DFT results

[rev-vdW-DF2//r2SCAN+rVV10] SiMe3(NHSiMe3) adsorbed on amorphous SiO2 with 4.1 Si-CH3 per nm², coverage 0.69 per nm², intact (remark: not checked against measurements; one small patch, and a learned potential made the glass): energy of adsorption, negative when adsorption is favorable = -0.59 eV